Q: What does HSEsol give for LiNiP₂O₇ [C2] (under biaxial strain of +1.6% in the (100) plane)?
A: The net moment is 0.09 μB/atom.